{"formula": "4H-SiC", "sg": "P63mc", "case": "Be on Si's site next to F on C's site, 4H polytype, charge -1, on the C site with 4 Si at 1.89 Å and the Si site with 4 C at 1.89 to 1.90 Å", "xc": "r²SCAN", "remark": "such values missed their lab check", "initial-state C 1s binding-energy shift from the perfect crystal (mean over 2 atoms 2.1 Å from the defect's centre) [eV]": -1.34, "initial-state C 1s binding-energy shift from the perfect crystal (one atom 2.5 Å from the defect's centre) [eV]": -1.03, "initial-state C 1s binding-energy shift from the perfect crystal (mean over 2 atoms 3.1 Å from the defect's centre) [eV]": -0.39}